DFT results

According to DD-PBE0 on HSE06 geometries, a Mn–Li defect pair (Mn(Ga)–Liᵢ) in wurtzite GaN (P6₃mc) (charge +1, spin 2, about C1 symmetry, nucleus: Ga with 4 N at 1.93 to 1.99 Å, 3.06 Å from the atom with the most spin) has a C_Q(⁶⁹Ga) of 13.5 MHz and an atomic spin population (Voronoi partitioning) of 0.007 electrons.